Task: estimate the hybrid DFT (HSE06) result for interstitial H in Sr6CaHf(BO3)6 (R-3).
Answer: transition level above valence band (+1/-1) 3.78 eV and transition level below conduction band (+1/-1) 2.68 eV

Q: What does r²SCAN with HSE06 band edges give for a Ge-on-Cu antisite defect (GeCu) in CuGePS (#160) (remark: further charges may be stable)?
A: The transition level above valence band (+3/+2) is 0.02 eV, the transition level below conduction band (+3/+2) is 0.62 eV, the transition level above valence band (+2/+1) is 0.06 eV, the transition level below conduction band (+2/+1) is 0.58 eV, the transition level above valence band (+1/0) is 0.62 eV and the transition level below conduction band (+1/0) is 0.03 eV.

Q: What does hybrid DFT (HSE06) give for C on N's site in β-Ge3N4 (P63/m) (site 6h at 0.33 0.3 0.25)?
A: The transition level above valence band (0/-1) is 1.83 eV and the transition level below conduction band (0/-1) is 1.87 eV.

Task: estimate the r²SCAN with HSE06 band edges result for interstitial H (H_i) in CuCdGaS3 (#8).
Answer: transition level above valence band (+1/-1) 1.05 eV and transition level below conduction band (+1/-1) 0.36 eV

Task: estimate the r²SCAN+rVV10 with HSE06 band edges result for a missing Cd atom (VCd) in Ag2CdSnSe2S2 (#42).
Answer: transition level above valence band (0/-1) 0.25 eV, transition level below conduction band (0/-1) 0.65 eV, transition level above valence band (-1/-2) 0.30 eV and transition level below conduction band (-1/-2) 0.61 eV

Task: estimate the DFT (r2SCAN) result for a substitutional La impurity at the Hf site paired with a substitutional F impurity at the O site (LaHf–FO) in zircon-type HfSiO4.
Answer: transition level above valence band (+1/0) -0.12 eV

Q: What does hybrid DFT (HSE06) give for a substitutional F impurity at the Se site (FSe) in Y3CuGeSe7 (#173) (6c (0.11, 0.26, 0.45))?
A: The transition level above valence band (+1/-1) is 1.75 eV and the transition level below conduction band (+1/-1) is 0.31 eV.

Task: estimate the hybrid DFT (HSE06) result for a substitutional Cl impurity at the O site (ClO) in Na2HgO2 (#139).
Answer: transition level above valence band (+1/0) 2.01 eV, transition level below conduction band (+1/0) 0.95 eV, transition level above valence band (0/-1) 2.49 eV and transition level below conduction band (0/-1) 0.47 eV

Task: estimate the DD-RSH-CAM result for a substitutional C impurity at the N site (CN) in SrMg3SiN4 (#88) (crystallographic site 16f, atomic coordinates (0.05, 0.08, 0.2)).
Answer: transition level above valence band (+1/0) 1.39 eV, transition level below conduction band (+1/0) 3.02 eV, transition level above valence band (0/-1) 2.04 eV and transition level below conduction band (0/-1) 2.37 eV

Task: estimate the hybrid DFT (HSE06) result for a substitutional Cr impurity at the Ni site (CrNi) in La2MgNiO6 (#148).
Answer: transition level above valence band (+2/+1) 0.17 eV, transition level below conduction band (+2/+1) 2.50 eV, transition level above valence band (+1/0) 0.86 eV, transition level below conduction band (+1/0) 1.81 eV, transition level above valence band (0/-1) 2.19 eV and transition level below conduction band (0/-1) 0.48 eV

Q: What does hybrid DFT (HSE06) give for interstitial H in Ga4AsP3 (P-43m)?
A: The transition level above valence band (+1/-1) is 1.19 eV and the transition level below conduction band (+1/-1) is 0.75 eV.

Q: What does r²SCAN with HSE06 band edges give for a substitutional Al impurity at the Ti site (AlTi) in Ba4PtTi2O10 (#64)?
A: The transition level above valence band (0/-1) is 0.81 eV and the transition level below conduction band (0/-1) is 2.90 eV.